Calculated properties

[rev-vdW-DF2//r2SCAN+rVV10] OH adsorbed on hydroxylated hexagonal La2O3(0001), with 10.0 OH per nm², coverage 0.83 per nm², intact (remark: not checked against measurements; one of several forms of this termination; the surface is metastable, as it has a lower form): adsorbate binding energy Eb (more negative = stronger binding) = -2.01 eV
[PBE0-D3(BJ)//ωB97X-D3(BJ)] the gas-phase dissociative electron attachment e⁻ + GaH2(SiMe3) → GaH(SiMe3)⁻ + H (remark: not checked against measurements): 0 K thermochemical threshold energy = 1.99 eV
[HSE06 + Boltzmann transport with a constant mean free path] La3In4Ge [No. 140], structure optimized with r2SCAN (remark: the same calculation in r2SCAN missed its lab check; the mean Hall coefficient's sign depends on the scattering that is assumed): ordinary Hall coefficient R0 at 295 K in a weak field parallel to a (negative for electron-like carriers) = -1.64 ×10⁻¹⁰ m³/C, weak-field ordinary Hall constant at 295 K for a c-axis field (positive if hole-like) = 1.87 ×10⁻¹⁰ m³/C, ordinary Hall effect (OHE) coefficient averaged over orientations at 295 K (weak field, negative for electrons) = -0.471 ×10⁻¹⁰ m³/C
[HSE06 on r2SCAN geometries] reduced-density amorphous InGaZnO4 (ρ = 5.53 g cm⁻³), O atom (bonded to 3 Ga; 3.60 Å from the defect) at an O vacancy (charge +2; the missing O was bonded to 3 In and 1 Ga; nearest metals Ga at 2.1 Å, In at 2.3 Å, In at 2.6 Å, In at 2.6 Å and Ga at 3.3 Å) (remark: such values missed their lab check; a learned potential made the glass; includes a lasting rearrangement of the glass): ¹⁷O quadrupolar coupling constant C_Q = 4.69 MHz
[ωB97M-V//ωB97X-D3(BJ)] gaseous SnF2Br2, name: dibromodifluorotin (remark: not checked against measurements): ionisation energy (vertical) = 11.65 eV, adiabatic ionization energy = 11.13 eV, vertical electron affinity (VEA) = 1.43 eV, EA (adiabatic) = 2.65 eV, VDE of the anion = 3.78 eV
[PBEsol] CaTiO3 (perovskite, 8 f.u. cell, 1 La in place of Ca, 1 Ga in place of Ti), single quasirandom supercell with P1 symmetry at zero stress, pseudocubic axes a, b, c from shortest to longest (remark: not checked against measurements): lattice parameter a = 3.809 angstrom, unit-cell dimension b = 3.822 angstrom, cell length c = 3.824 angstrom, Vf.u. = 55.67 Å³, average cation–anion–cation bond angle between linked octahedra = 154.4 deg, largest absolute difference between a cell angle and 90° = 1.0 deg
[transition-state theory on r2SCAN+rVV10] disordered RuO2/Ru(0001) with 3.8 OH nm⁻², a stand-in for ruthenium's native oxide, bis(ethylcyclopentadienyl)ruthenium adsorbed on a full inhibitor layer of (dimethylamino)trimethylsilane (bound by SiMe3(NMe2) + H* → SiC3H9* + C2H7N; 2.5 per nm²), at a gas pressure of 10 Pa, in a 1.57 nm² simulation cell (remark: not checked against measurements; one patch of a glass that a learned potential made; with estimated vibrations): log10 of the equilibrium fractional coverage of the molecular (non-dissociated) precursor state at 250 °C, ignoring its reactions = -8.3
[r2SCAN+rVV10 on rescaled rev-vdW-DF2 geometries] N in place of one Al atom 2.8 Å below the Al-terminated RuAl(100) surface, N relaxes off the site (remark: the same calculation in rev-vdW-DF2 missed its lab check on pure metals): ΔE for host + NH3(g) → host with N in place of one Al + 3/2 H2(g) + Al(s) = 4.66 eV, E_seg (vs. equivalent site 5.8 Å deep, negative when this site is preferred) = -0.31 eV
[binary-encounter-Bethe (BEB) theory on Hartree-Fock orbitals with an ωB97M-V threshold] gaseous RuH4, name: ruthenium tetrahydride (remark: not checked against measurements; Hartree-Fock's electronic state may differ from DFT's): total electron-impact ionization cross section Q_ion(10 eV) = 0.276 Å², total electron-impact ionization cross section Q_ion(12 eV) = 0.770 Å², total electron-impact ionization cross section Q_ion(15 eV) = 2.14 Å², total electron-impact ionization cross section Q_ion(20 eV) = 4.24 Å², total electron-impact ionization cross section Q_ion(30 eV) = 6.70 Å², total electron-impact ionization cross section Q_ion(50 eV) = 8.34 Å²
[PBEsol + Boltzmann transport with electron-phonon scattering] L12 LaTl3 [No. 221] (remark: the same calculation in r2SCAN missed its lab check): electron-phonon resistivity ρe-ph at T = 295 K = 19.4 micro-ohm cm, electron mean free path at 295 K, ρλ/ρph = 6.68 nm
[r2SCAN with half a core hole] non-crystalline In–Ga–Zn oxide with [In]:[Ga]:[Zn] = 4:2:3, O atom (neighbours Ga at 1.84 Å (which has 4 O), In at 2.10 Å (5 O), In at 2.13 Å (5 O)), quenched structure 2, no defects, broadening of 1 eV, energy axis shifted so the ZnO peak matches experiment (remark: such values missed their lab check; a learned potential made the glass): E_onset (O K-edge, σ = 0.25 Mb) = 531.14 eV, E_centroid (O K-edge XAS, 528–548 eV) = 538.90 eV, X-ray absorption peak energy Ep (O K edge, 1st of 2 peaks) = 534.0 eV, O K-edge NEXAFS peak energy (2nd peak out of 2) = 540.2 eV
[RPBE on rescaled rev-vdW-DF2 geometries] atomic P on the Si-terminated MnP-type RhSi(011) surface, axes b < a < c, 1.3 P atoms/nm², most stable site (remark: the same calculation in rev-vdW-DF2 missed its lab check on pure metals): adsorption energy of P relative to gas-phase PH3 − 3/2 H2 (negative = exothermic) = -0.57 eV